Computed values

PBEsol ΔSCF on HSE06 geometries gives a Si atom (bonded to 4 Si at 2.33 to 2.35 Å; 2.6 Å from the defect's centre; 6.4 Å into the Si from the other interface) at interstitial H (charge -1; 8.9 Å into the Si from the interface) in a stack of (001)Si/SiO2 structure (remark: atoms' shifts narrowly missed their lab check; one small model of the interface; the frozen core made Si's shifts 12% too large in test molecules) a Si 2p binding energy shift with respect to the average in the interior of defect-free silicon of -0.50 eV, a silicon 2p chemical shift excluding final-state screening, referred to the average photoemission line inside the Si without the defect of -0.48 eV and a final-state relaxation part of the Si 2p chemical shift vs. the average line inside defect-free silicon of -0.02 eV. PBEsol ΔSCF on HSE06 geometries gives a Si atom (bonded to 3 O at 1.61 to 1.66 Å and 1 Si at 2.48 Å; 1.3 Å from the defect's centre; 4.0 Å into the amorphous SiO2 from the interface at the C face (000-1) of 4H-SiC) at an O vacancy (charge 0; 4.3 Å into the amorphous SiO2 from the interface at the C face (000-1) of 4H-SiC) in a stack of 4H-SiC substrate with its polar faces covered by nitrided SiO2 (remark: atoms' shifts narrowly missed their lab check; one small model of the interface; the frozen core made Si's shifts 12% too large in test molecules; includes this model's interface dipole) a shift in the silicon 2p core-electron binding energy from its mean inside the pristine 4H-SiC of 1.85 eV, an initial-state contribution to the Si 2p core-level shift relative to the mean line position inside defect-free 4H-SiC of 0.84 eV and a Si 2p CLS, final-state part (ref. mean line inside defect-free 4H-SiC) of 1.01 eV. HSE06 ΔSCF on r2SCAN geometries gives Cl on C's site next to a vacancy of C in 4H-SiC (P63mc) (4H polytype, charge +3, on the C site with 4 Si at 1.89 Å and the C site with 4 Si at 1.88 to 1.90 Å, atom: Si with 2 C at 1.91 Å and 1 Si at 2.33 Å, 1.4 Å from the defect) (remark: such values missed their lab check; the frozen core may make Si's shifts 10 to 20% too large) a ΔE_B(Si 2p) relative to the same site in the perfect lattice of 0.87 eV and a Si 2p core-level shift with respect to the site-averaged pristine bulk value of 0.89 eV. HSE06 ΔSCF predicts that a Si atom (bonded to 1 O at 1.62 Å, 2 N at 1.70 to 1.77 Å and 1 S at 2.12 Å; bonded to the added S; 3.6 Å into the amorphous Si4O5N2 from the interface) at an N dangling bond (backed by two Si) with S in place of the N (charge 0; 4.0 Å into the amorphous Si4O5N2 from the interface) in a stack of Si4O5N2 on Si(001) (remark: atoms' shifts narrowly missed their lab check; one small model of the interface; the frozen core made Si's shifts 12% too large in test molecules; includes this model's interface dipole) has a Si 2p binding energy shift with respect to the average in the interior of defect-free silicon of 2.83 eV. PBEsol ΔSCF on r2SCAN geometries gives Cu at the Hf position in HfSiO4 (I41/amd, tetragonal) (charge -3, atom: Si with 4 O at 1.59 to 1.65 Å, 3.0 Å from the defect) (remark: such values missed their lab check; the frozen core may make Si's shifts 10 to 20% too large) a ΔBE(Si 2p) vs. defect-free bulk of -1.30 eV.